Calculated properties

Within LDA, the (0001) face of Ba-Pd-Zn compound BaPdZn [#194] is found to have an E_vac − E_F of 2.16 eV.
the barium lanthanum telluride BaLa2Te3 [#164] was studied in r²SCAN+rVV10, where its calculated band-gap energy equals 0.00 eV.
The (11-22) face of ruthenium boride Ru2B3 [#194] was studied in LDA, where its surface energy σ equals 3.40 J/m².
A neutral vanadium vacancy defect in magnesium vanadium oxide Mg3V2O8 [#64] was studied in r2SCAN, where its change in total cell magnetization due to one vacancy equals 1 μ_B.
Within r²SCAN+rVV10, PbSn4Te5 [R-3m] is found to have a total magnetic moment per atom of 0.00 μB per atom.
Within the study of doping limits (r²SCAN+rVV10, against HSE06's band edges), the mercury beryllium telluride HgBeTe2 [#122] is found to have a depth of the n-type pinning level below the bottom of the conduction band of 0.79 eV, a VBM-referenced Fermi energy at the hole-doping limit of -0.54 eV and a lower of the n-type and p-type doping limits of -0.54 eV.
Within r2SCAN, the strontium iridium oxide Sr2IrO5 [#62] is found to have a density ρ of 6.87 g/cc, a ΔE vs. competing phases of 2 meV atom⁻¹ and a cohesive energy E_c of 5.18 eV/atom.
SSb2Te2 [#166] was studied in HSE06, where its calculated smallest direct gap equals 0.30 eV and its calculated E_g (with SOC) equals 0.06 eV.
The (0001) face of indium sulfide In2S3 [#167] (atoms: as cut, against: CdTe) was studied in HSE06, as a correction to r²SCAN+rVV10, where its ionization potential from the HSE06 hybrid functional equals 5.08 eV and its electron affinity (EA) from the HSE06 hybrid functional equals 3.60 eV.
Within r2SCAN, monoclinic F4Hf is found to have a density ρ of 7.06 g/cc, a ΔE vs. competing phases of 7 meV atom⁻¹ and a cohesive energy E_c of 6.06 eV/atom. In the lab, it shows a density of 7.13 g/cm³ (monoclinic) and a cohesive energy of 5.97 eV per atom (heats of formation).
Within r²SCAN+rVV10, the (11-23) face of indium bismuth selenide In2BiSe [#164] is found to have a surface energy σ of 0.47 J/m².
orthorhombic CaCsI3 [#62] (no spin) was studied in r²SCAN+rVV10, where its mean atomic volume equals 43.0 Å³/atom.
Within r²SCAN+rVV10, Au3Se4Te6 [#2] is found to have a mean atomic volume of 27.6 Å³/atom.
The (10-11) face of AlSbTeZn [#160] was studied in r²SCAN+rVV10 (remark: may be polar), where its surface energy σ equals 0.80 J/m².
Within r²SCAN+U+rVV10, the (10-11) face of black dioptase (CuO3Si) is found to have a surface energy σ of 0.76 J/m².
Within a search for surface states (r²SCAN), chalcopyrite As2MgSi [#122] (remark: may differ on a face or cut of like energy) is found to have a calculated intrusion of empty surface bands into the bulk gap of 0.44 eV, a calculated extent of occupied surface states into the band gap of 0.00 eV and a calculated total extent of surface states into the band gap of 0.44 eV.
the hafnium tantalum nitride Hf3TaN2 [#63] was studied in r2SCAN, where its E_form equals -1.24 eV/atom.
AlSnO(BO3) [Pnma] was studied in a search for surface states (r²SCAN) (remark: may differ on a face or cut of like energy), where its semilocal-DFT surface bandgap equals 3.21 eV.
Within r²SCAN, against HSE06's band edges, a silicon-on-magnesium antisite in forsterite (Mg2O4Si) [#62] is found to have a donor energy level below the bottom of the conduction band of 1.77 eV and a trap depth of the deepest defect level, relative to the nearest band edge of 1.77 eV.
Ge2Sb2Sc5 [#64] was studied in r²SCAN+rVV10 (remark: the magnetic order is undecided), where its total magnetic moment per atom equals 0.07 μB per atom.
Within r²SCAN+rVV10, the (101) face of ZrCuSiAs-type AsLaOZn is found to have a surface energy σ of 1.03 J/m².
NaScHfO4 [Pmc21] was studied in r2SCAN, where its calculated band-gap energy equals 4.70 eV.
the Sr-Rh-Sn compound Sr2Rh3Sn [#166] was studied in r2SCAN, where its density ρ equals 8.11 g/cc, its ΔE vs. competing phases equals -5 meV atom⁻¹, its cohesive energy E_c equals 4.36 eV/atom and its density of states at the Fermi energy equals 0.55 per eV per atom.
In2SeTe [#160] was studied in r2SCAN, where its mean atomic volume equals 34.1 Å³/atom.